Calculated properties

When the reaction SiCl2(g) + H* → SiHCl2* (insertion in a surface bond) at a surface Si atom on H-covered Si(001)-2×1, strained by −3.0% in its plane (2.22 nm² cell) is calculated with RPBE//r2SCAN+rVV10 (remark: not checked against measurements), the surface reaction barrier from the adsorbed reactant, E<sub>act</sub> is 0.42 eV, the transition state energy with respect to the isolated reactants is 0.81 eV, the barrier for the reverse reaction is 1.86 eV and the effective energy barrier (largest climb from any state to any later state on the path) is 0.81 eV.

When the reaction Si(nBu)(OH)3 → C4H11O3Si* + H* (by O-H scission, opening one of the surface's Si-N bonds; Si(nBu)(OH)3 = butyltrihydroxysilane) on amorphous Si<sub>3</sub>N<sub>4</sub> with surface densities of 4.3 NH<sub>2</sub> and 4.3 NH per nm² (cell footprint 1.16 nm²) is calculated with HSE06-D3(BJ)//r2SCAN+rVV10 (remark: r2SCAN+rVV10 missed its lab check on barriers; crowded by its periodic images; its edge-sharing tetrahedra may be unusually reactive; one patch of a glass that a learned potential made; the slab has a lower form), the E<sub>TS</sub> − E<sub>IS</sub>, with the adsorbed state as initial state (IS) is 1.03 eV and the TS energy relative to separated reactants is -0.51 eV.

We ran HSE06-D3(BJ)//r2SCAN+rVV10 on the reaction O-GaMe2* + O → O-GaMe(CH2)* + OH (hydrogen abstraction by a radical; following O-H* + GaMe3 → O-GaMe2* + CH4; the grafted Ga is bonded to one O and one OH of the surface) on α-cristobalite SiO2(101) with 4.9 single silanols per nm² (1.63 nm² cell) (remark: not checked against measurements) and found that its E(TS) − E(adsorbed reactants) is 0.17 eV, its E<sub>TS</sub> relative to the separated reactants is -0.02 eV, its backward activation energy from the adsorbed product complex is 0.30 eV and its effective barrier with desorption included (largest climb from any state to a later one along the reaction path) is 0.28 eV.

When the reaction SnH4(g) → SnH3* + H* (dissociative adsorption; SnH3 goes to the Ge atom and H to the Si atom) at the two atoms of one dimer (bare Si and bare Ge) on clean Si(001)-2x1 (cell cross-section 2.36 nm² parallel to the surface) is calculated with rev-vdW-DF2//r2SCAN+rVV10 (remark: r2SCAN+rVV10 missed its lab check on barriers; a barrierless path may exist), the surface reaction barrier from the adsorbed reactant, E<sub>act</sub> is 0.09 eV, the transition state energy with respect to the isolated reactants is -0.53 eV and the barrier for the reverse reaction is 1.49 eV.

When the reaction C6H15O3Si* + H2 → Si(nPr)(OMe)3 + H* at a full inhibitor layer of trimethoxy(propyl)silane (bound by Si(nPr)(OMe)3 → SiC6H15O3* + ½ H2; 1.9 per nm²) on bare Ru(0001) surface (cell footprint 1.57 nm²) is calculated with rev-vdW-DF2//r2SCAN+rVV10 (remark: r2SCAN+rVV10 missed its lab check on layers' densities and losses; a barrierless path may exist; a higher saddle may lie on the way; the adsorbed molecule has a nearly broken bond; the reference surface relaxed to a lower form), the E<sub>TS</sub> − E<sub>IS</sub>, with the adsorbed state as initial state (IS) is -0.01 eV.

We ran RPBE//r2SCAN+rVV10 on the reaction O-H* + AlCl3 → O-AlCl2* + HCl (first ligand exchange) on amorphous HfO<sub>2</sub> with 6.7 OH groups per square nanometer (cell cross-section 1.19 nm² parallel to the surface) (remark: r2SCAN+rVV10 missed its lab check on barriers; a higher saddle may lie on the way; a more strongly bound state lies off this path; one patch of a glass that a learned potential made) and found that its surface reaction barrier from the adsorbed reactant, E<sub>act</sub> is 1.15 eV and its overall reaction barrier, maximum energy rise from any state to a subsequent state, including product desorption is 1.15 eV.

When the reaction O-H* + SiMe3(NMe2) → O-SiMe3* + HNMe2 (first ligand exchange) on hydroxylated m-ZrO<sub>2</sub>(-111), OH_br density = 4.5 nm⁻² (br = bridging) (cell cross-section 1.33 nm² parallel to the surface) is calculated with RPBE//r2SCAN+rVV10 (remark: r2SCAN+rVV10 missed its lab check on barriers), the surface reaction barrier from the adsorbed reactant, E<sub>act</sub> is 1.11 eV, the transition state energy with respect to the isolated reactants is 1.31 eV, the backward barrier from the adsorbed products is 1.37 eV and the overall reaction barrier, maximum energy rise from any state to a subsequent state, including product desorption is 1.45 eV.

When the reaction O-H* + O-GaMe2* → (O)2GaMe* + CH4 (later ligand exchange; following O-H* + GaMe3 → O-GaMe2* + CH4; the grafted Ga is bonded to one O and one OH of the surface) on hydroxylated α-Al2O3(0001), with 15.3 bridging OH per nm² (1.37 nm² cell) is calculated with ωB97M-V//r2SCAN+rVV10 (remark: r2SCAN+rVV10 missed its lab check on barriers), the activation energy is 1.48 eV and the backward barrier from the adsorbed products is 2.02 eV.